compound; symmetry; theory; clamped-ion permittivity ε∞ computed with the r2SCAN functional
BiInO4; P2/c; r2SCAN; 6.59